DFT results

Compound & Symmetry & Functional & Computed E$_{gap}$ (HOMO-LUMO) [eV] \\
\hline
In4Ga4P3As5 & Pm & DFT (LDA) & 0.000 \\